| Formula | System | Method | Remark | Quadrupole coupling C_Q of ¹⁷O [MHz] |
|---|---|---|---|---|
| a-InGaO (In:Ga = 1:2) | O atom (bonded to 1 In and 2 Ga; 2.09 Å from the defect) at an O vacancy holding two H (charge +2; as one H on metal and a hydroxyl; the missing O was bonded to 2 In and 1 Ga; nearest metals Ga at 1.9 Å, In at 2.7 Å, Ga at 3.0 Å, Ga at 3.2 Å and In at 3.4 Å) | LAK on r2SCAN geometries | such values missed their lab check; a learned potential made the glass | 4.94 |